Compound & Symmetry & Method & Formation energy [eV/atom] \\
\hline
VCrIr₆ & P-6m2, no. 187 & r2SCAN meta-GGA & -0.38 \\
La₃Ni₂Al₂ & Pbcm, no. 57 & r2SCAN meta-GGA & -0.42 \\
ReCoB & Pnma & r2SCAN meta-GGA & -0.22 \\
Sc₂MgSn₃ & C2/c, no. 15 & r2SCAN meta-GGA & -0.47 \\
MgPtNbO₆ & P4₂nm, no. 102 & r2SCAN meta-GGA & -1.96 \\
C₅H₈Cu₂N₄ & Pna2₁, no. 33 & r2SCAN+rVV10 & -0.01 \\
C18H12N2O4 & C2/c & r2SCAN+rVV10 & -0.02 \\
Sc₅GaSn₃ & P6₃/mcm, no. 193 & r2SCAN meta-GGA & -0.73 \\
SeF & P1, no. 1 & r2SCAN+rVV10 & -1.10 \\
VPd₁₄Sn & P4/mmm, no. 123 & r2SCAN meta-GGA & -0.20 \\
Zr₈Fe₂Rh & C2/m, no. 12 & r2SCAN meta-GGA & -0.10 \\
Sr8Y & I4/mmm & r2SCAN meta-GGA & 0.09 \\
TbAu₂Si₂ & I4/mmm, no. 139 & r2SCAN meta-GGA & -0.61 \\
ScNiGa & C2/m, no. 12 & r2SCAN meta-GGA & -0.63 \\
BaNiBi2 & Cmcm & r2SCAN+rVV10 & -0.56 \\
Ba₂CuO₂I₂ & I4/mmm, no. 139 & r2SCAN+rVV10 & -1.96 \\
Na2CuBr4 & C2/m & r2SCAN+rVV10 & -1.17 \\
La₅Ru₂Ir & I4/mcm, no. 140 & r2SCAN meta-GGA & -0.38 \\
Tl₂PdF₆ & P-3m1, no. 164 & r2SCAN meta-GGA & -1.81 \\
K₆PbO₅ & I4mm, no. 107 & r2SCAN meta-GGA & -1.31 \\
LaNb(PO4)2(SO4) & Cc & r2SCAN meta-GGA & -2.52 \\
SrZnUO₅ & C2/c, no. 15 & r2SCAN meta-GGA & -2.93 \\
As₂Se₂Cl & P-1, no. 2 & r2SCAN+rVV10 & -0.27 \\
Ca₂ZnIrO₆ & C2/m, no. 12 & r2SCAN meta-GGA & -1.99 \\